{"compound": "hexagonal Na2AsF", "space_group": "P-6m2", "system": "at 5 GPa", "method": "PBE", "near-Fermi-level density of states (DOS, window half-width ≈ 0.2 eV) [states/eV per atom]": 0.133}
{"compound": "cubic mercury(I) oxide", "space_group": "Pn-3m", "method": "PBE", "remark": "doubtful", "near-Fermi-level density of states (DOS, window half-width ≈ 0.2 eV) [states/eV per atom]": 0.261}
{"compound": "hexagonal HfMoN2", "space_group": "P-6m2", "method": "BLYP", "near-Fermi-level density of states (DOS, window half-width ≈ 0.2 eV) [states/eV per atom]": 0.632, "average band velocity magnitude at EF [10⁵ m/s]": 2.752}
{"compound": "Ru2NiSi6", "space_group": "Immm", "system": "on the lattice of Co2NiSi6", "method": "PBEsol", "near-Fermi-level density of states (DOS, window half-width ≈ 0.2 eV) [states/eV per atom]": 0.296}
{"compound": "orthorhombic Mn2CuAl", "space_group": "Pmmm", "system": "+0.75% shear strain between [010] and [100]", "method": "PBE+rVV10L", "near-Fermi-level density of states (DOS, window half-width ≈ 0.2 eV) [states/eV per atom]": 0.793, "average band velocity magnitude at EF [10⁵ m/s]": 3.188, "degree of spin polarisation around EF [%]": -35.27, "max. atomic spin moment ms [μ_B]": 2.640}
{"compound": "ThZn2", "space_group": "P6/mmm", "system": "+3.6% shear strain between [1-100] and [11-20]", "method": "WC", "near-Fermi-level density of states (DOS, window half-width ≈ 0.2 eV) [states/eV per atom]": 1.090, "average band velocity magnitude at EF [10⁵ m/s]": 3.328}
{"compound": "cubic ZnTiPt2", "space_group": "Fm-3m", "method": "r2SCAN+SOC", "near-Fermi-level density of states (DOS, window half-width ≈ 0.2 eV) [states/eV per atom]": 0.629, "average band velocity magnitude at EF [10⁵ m/s]": 4.626}
{"compound": "tetragonal cobalt", "space_group": "I4/mmm", "method": "MS2", "near-Fermi-level density of states (DOS, window half-width ≈ 0.2 eV) [states/eV per atom]": 0.917, "average band velocity magnitude at EF [10⁵ m/s]": 4.810, "degree of spin polarisation around EF [%]": -69.47, "max. atomic spin moment ms [μ_B]": 1.897, "expt.": "Co (phase not stated): ordered moment = 1.71 μB (for Co, spin moment, 3d plus 4s, neutron diffraction)"}
{"compound": "TaTiRe2", "space_group": "P2/m", "system": "-1.5% biaxial strain in the (001) plane, other dimensions held", "method": "r2SCAN", "near-Fermi-level density of states (DOS, window half-width ≈ 0.2 eV) [states/eV per atom]": 0.453}
{"compound": "WMoN2Br2", "space_group": "P-6m2", "system": "at 10 GPa", "method": "LDA", "near-Fermi-level density of states (DOS, window half-width ≈ 0.2 eV) [states/eV per atom]": 0.600}
{"compound": "tetragonal Re2RuB2", "space_group": "P4/mbm", "method": "r2SCAN+rVV10", "near-Fermi-level density of states (DOS, window half-width ≈ 0.2 eV) [states/eV per atom]": 0.557}
{"compound": "rhombohedral PbSiCSn", "space_group": "R3m", "system": "at 1.5 GPa", "method": "LDA", "near-Fermi-level density of states (DOS, window half-width ≈ 0.2 eV) [states/eV per atom]": 0.315}
{"compound": "AlInAs2", "space_group": "P-3m1", "method": "rVV10", "near-Fermi-level density of states (DOS, window half-width ≈ 0.2 eV) [states/eV per atom]": 0.454}
{"compound": "Co4NiGe", "space_group": "P-6m2", "system": "at 7.5 GPa", "method": "MS2", "near-Fermi-level density of states (DOS, window half-width ≈ 0.2 eV) [states/eV per atom]": 0.835, "degree of spin polarisation around EF [%]": -46.66, "max. atomic spin moment ms [μ_B]": 1.804}
{"compound": "monoclinic Cu4Al3", "space_group": "C2/m", "method": "PBEsol", "near-Fermi-level density of states (DOS, window half-width ≈ 0.2 eV) [states/eV per atom]": 0.253}
{"compound": "SrPt2", "space_group": "Fd-3m", "method": "LDA", "near-Fermi-level density of states (DOS, window half-width ≈ 0.2 eV) [states/eV per atom]": 0.695}